First-principles data

Crystal; Symmetry; Theory; Bulk modulus [GPa]
CuFeSb; P4/nmm; PBEsol; 116
CoYH6; No. 166; GAM; 70
Zn5Se4Te; R3m; Stillinger-Weber (force field); 74
Al3Cu3Ir2; No. 189; PBEsol; 169